A substitutional vanadium impurity at the B site in Al7BN8 (Cm, #8) (ordered phase of the alloy) was studied in HSE06, where its V–N nearest-neighbour bond length for charge -1 equals 2.10 Å and its magnitude of the V displacement from its lattice site for defect charge -1 equals 0.23 Å. Within optB88-vdW//rev-vdW-DF2, the reaction Al(CH3)2Cl* → Al(CH3)Cl* + CH3* on Rh(100) (remark: the same calculation in rev-vdW-DF2 missed its lab check; it probably has a faster way to split; the saddle is mainly another motion than the bond's breaking; the top lies below the separated reactants or products) is found to have an Ea from the adsorbed reactant of -0.01 eV and a transition-state energy referenced to the vapour-phase reactant of -2.16 eV. interstitial O near the interface of SiO2 on Si(111) (0.7 Å into the Si from interface 2, bonded to 2 Si at charge 0, bonded to 2 Si at charge -2) was studied in r²SCAN (remark: one site in one model; one charge is only metastable; its rebonding leaves an atom further out short of a bond; the defect moves or rebonds away from this site; its depth differs with its charge; the same calculation in HSE06 missed its lab check), where its defect level (0/-1) above EV of silicon equals 2.83 eV and its defect level (0/-2) above EV of silicon equals 1.96 eV. Within LC-ωPBE-D3(BJ)/SMD//B3LYP-D4, Ge-H bond oxidation by H2O2 with NH3 in aqueous solution, Ge(SiH3)3-H cluster model of SiGe (1 mol dm⁻³ preassociated etchant, 3 further water molecules treated explicitly, oxidation in one elementary step) (remark: this method missed its lab check) is found to have a Gibbs free energy of association of the separated reactants into the reactant complex at 25 °C of 27.5 kJ/mol, a Gibbs energy of the transition state relative to the separated reactants (Ge-O forms, H-O forms, Ge-H breaks, O-O breaks and H transfer, 25 °C) of 171.8 kJ/mol and a free energy of the product complex with respect to the isolated reactants at 25 °C of -323.3 kJ/mol. Within HSE06 ΔSCF, an O atom (bonded to 4 Hf at 2.09 to 2.51 Å; 4.2 Å from the defect's centre; 3.6 Å into the amorphous HfO2 from the SiO2/HfO2 interface nearest the channel's upper face) at an O vacancy (charge +2; 4.5 Å into the amorphous HfO2 from the SiO2/HfO2 interface nearest the channel's upper face) in a stack of HfO2/SiO2 on Si(001) (remark: atoms' shifts narrowly missed their lab check; one small model of the interface; includes a wider rearrangement of the stack; a final state kept from drawing electrons into an empty level; includes this model's interface dipole) is found to have an O 1s BE shift vs. the mean BE inside defect-free a-SiO2 on the channel's top surface of -0.92 eV. Within HSE06-D3(BJ)//r2SCAN+rVV10, the etch step F(g) → F (on its neighbour Si), with the surface's Si-Si parted (the first reaction of F• near the C-Si back bond of (*Si)2CF2; once the site has reacted with 1 F2; C in place of the reacting Si atom) on Si(100)-(2×1) passivated with one F per dimer atom (two per dimer) (cell area 1.18 nm²) (remark: this method missed its lab check on barriers; a barrierless path may exist; a lower path may exist; another bond may react more easily; its electronic state is in doubt; semilocal DFT tends to lower or remove radicals' barriers; the etchant has already bound at the start; the path was followed in a higher electronic state; the saddle covers only part of the step; the saddle may be that of another motion) is found to have a reverse reaction barrier of 0.82 eV. the reaction PF2O* → PFO* + F* on Pt(111) was studied in RPBE//rev-vdW-DF2, where its Ea from the adsorbed reactant equals 1.74 eV. Within r2SCAN+rVV10 on rescaled r2SCAN geometries, C at a vacancy trap on the P sublattice of molybdenum phosphide (P-6m2, #187) (6 Mo around C, vacancy creation plus C insertion, diamond and elemental P reservoirs) (remark: not checked against measurements) is found to have a solution energy without ZPE correction of 2.36 eV. Within r2SCAN+rVV10, Hf0.5Zr0.5O2 (polar orthorhombic, No. 29) doped with Mg and Ta on 6.25% and 12.5% of the cation sites respectively (stress-free, single Hf13Zr13Ta4Mg2O64 special quasirandom structure, collective polarization reversal through the nonpolar tetragonal intermediate) (remark: the tetragonal structure is distorted) is found to have a mean anion displacement relative to the cations of 0.550 Å and an anion effective charge Z_eff averaged over its displacement of -1.96 e. the gas-phase dissociation VO(OEt)3⁻ → V(OEt)3 + O⁻ was studied in ωB97M-V//ωB97X-D3(BJ) (remark: not checked against measurements), where its ΔE_diss(0 K) equals 5.98 eV. Within r2SCAN+rVV10//rev-vdW-DF2, CoCl2(a) → CoCl(a) + Cl(a) on Si-terminated CoSi2(111) predosed to a coverage of 6.3 I atoms/nm² (A = 1.12 nm²) (remark: the same calculation in rev-vdW-DF2 missed its lab check on clean surfaces' barriers; the layer has a lower arrangement that the search missed; the saddle has no imaginary mode on a rigid slab; counts from the reactant's rearranged layer; the top may be too high, as its layer is in a higher form than the reactant's) is found to have a reverse activation barrier from the separately adsorbed products of 1.41 eV, a transition-state energy referenced to the vapour-phase reactant of -1.15 eV and a ΔEa,app (covered − clean), with gas-phase reference states of 1.53 eV. Within r2SCAN-D4/SMD//B3LYP-D4, attack by two HF(aq) on the SiN_x model cluster Si(NHSiH3)2(NH2)-NHSiH3 with rupture of the Si–N bond (3 more waters included explicitly, 1 mol dm⁻³ etchant with its components already associated, proceeds associatively) (remark: this method missed its lab check; ωB97M-V's Si-N barriers are far below those from measured etch rates) is found to have a maximum Gibbs energy rise from the reactants or any minimum to a later transition state at 25 °C of 35.9 kJ/mol and a log10(k_Eyring/s⁻¹) per bond at 25 °C with 1 mol/L pre-associated etchant of 6.5. Within r2SCAN+rVV10, layered hexagonal phase of GaN with a lutetium cation fraction of 33.3%, constrained to stay flat (in-plane cell vectors of the wurtzite phase's (0001) plane scaled by 0% biaxial strain, one special quasi-random Ga32Lu16N48 cell) (remark: the same calculation in HSE06 missed its lab check) is found to have a calculated band gap (counting any defect levels) of 1.91 eV. a freestanding (101)-oriented ZrO2 thin film 8 cation layers thick, cut from the ferroelectric orthorhombic Pca2_1 phase (peroxide-type oxygen adsorption on both sides, 3 O per side per 37 Å² cell, polar c-axis) was studied in r2SCAN+rVV10 (remark: not checked against measurements; the bare film is only metastable), where its change in ionization potential relative to the bare film (from the bulk VBM, averaged over both surfaces) equals 1.26 eV. Within DD-PBE0 on HSE06 geometries, a substitutional Ge impurity at the Y site adjacent to a substitutional Ge impurity at the Y site in cubic yttrium oxide (charge +1, spin 1/2, on the Y site with 6 O at a mean 2.28 Å and the Y site with 6 O at a mean 2.28 Å, about C1 symmetry, nucleus: O with 3 Y at 2.17 to 2.23 Å, 2.59 Å from the atom with the most spin) (remark: this charge is never the stable one) is found to have a ¹⁷O isotropic hyperfine coupling constant of -40.2 MHz, a ¹⁷O anisotropic hfi parameter (A∥ − a)/2 of -9.49 MHz, an e²qQ/h for ¹⁷O of -1.84 MHz and a spin density integrated over the atom's Voronoi cell of 0.072 electrons. Within r²SCAN, a substitutional B impurity at the Si site adjacent to the O interstitial in 4H-silicon carbide (4H polytype, charge 0, C1 but nearly Cs symmetry, atom: the defect's B, with 1 O and 2 C as neighbours) is found to have a highest local vibrational mode (LVM) frequency with only this atom allowed to move of 1007 1/cm, an Einstein wavenumber along the intermediate principal axis (all other atoms fixed) of 838 1/cm and a single-atom vibrational frequency in the softest direction with all other atoms frozen of 570 1/cm.